At the PBEsol level, cubic ScNiSn (F4̄3m, #216) shows an energy of formation of -0.66 eV/atom.

At the PBEsol level, tetragonal Fe₃Ga₂Al (P4/mmm, #123) shows an energy of formation of -0.21 eV/atom.

According to r2SCAN, orthorhombic AuAg (Pmmn, #59) has an energy of formation of -0.05 eV/atom. When Ag0.5Au0.5 (alloy, Fm-3m) is measured, the formation enthalpy is -0.95 kcal/mol (solid solution).

According to r²SCAN+D3(BJ), trigonal Hf₂VSe₄Te₂ (P3m1, #156) has an energy of formation of -1.13 eV/atom.

According to LDA, BaPtTe (P-6m2) has an energy of formation of -1.11 eV/atom.

According to r2SCAN, tetragonal Na₂SrAsF (P4/mmm, #123) has an energy of formation of -1.78 eV/atom.

At the HSE06 level, InPO4 (F-43m) shows an energy of formation of -2.00 eV/atom.

According to r²SCAN+D3(BJ), monoclinic Sn₂S₃Se (C2/m, #12) has an energy of formation of -0.55 eV/atom.

According to TM, Nb2GaAl3 (R-3m) has an energy of formation of -0.33 eV/atom.

At the r2SCAN level, monoclinic Mg₂Zn₂SnWO₈ (C2/m, #12) shows an energy of formation of -2.07 eV/atom.

According to r²SCAN+rVV10, RuCu (Pmma) has an energy of formation of 0.29 eV/atom.

At the SCAN+rVV10 level, tetragonal HfTa₂W₃C₆ (P4mm, #99) (remark: doubtful: it includes the strain energy of another functional's geometry) shows an energy of formation of -0.21 eV/atom.

According to optB86b-vdW, tetragonal Mg₂Zr₂Zn (I4/mmm, #139) has an energy of formation of -0.10 eV/atom.

According to r2SCAN, Sr2Ca4GeO8 (I4/mmm) has an energy of formation of -2.84 eV/atom.

At the RPA@r²SCAN level, hexagonal LiNbO₂ (P6₃/mmc, #194) shows an energy of formation of -2.57 eV/atom.

At the r2SCAN level, BaMgTe2 (Pnma) shows an energy of formation of -1.56 eV/atom.

At the r²SCAN+SOC level, monoclinic Ca₃HfZr₂Bi₆ (C2/m, #12) (remark: doubtful: it includes the strain energy of another functional's geometry) shows an energy of formation of -0.68 eV/atom.

According to MS-B86bl, SnPtS2Te2 (P2/m) (remark: doubtful: it includes the strain energy of another functional's geometry) has an energy of formation of -0.29 eV/atom.

At the HSE06 level, orthorhombic ZrTiNi₆ (Cmmm, #65) shows an energy of formation of -0.35 eV/atom.

At the LDA level, trigonal Si₂TiS₃Se₃ (P3m1, #156) (remark: doubtful: it includes the strain energy of another functional's geometry) shows an energy of formation of -0.79 eV/atom.

According to MACE-MPA-0 (machine-learned potential), tetragonal AgNi₂Ga (P4/mmm, #123) has an energy of formation of -0.08 eV/atom.

According to HSE06, orthorhombic Hf₂CN (Pmmn, #59) (remark: doubtful: it includes the strain energy of another functional's geometry) has an energy of formation of -1.50 eV/atom.

At the HSE06 level, monoclinic Sc₆Bi₃SbTe₂ (C2, #5) shows an energy of formation of -1.07 eV/atom.

At the optB88-vdW level, cubic ZrTaHf₂ (Fm3̄m, #225) shows an energy of formation of 0.15 eV/atom.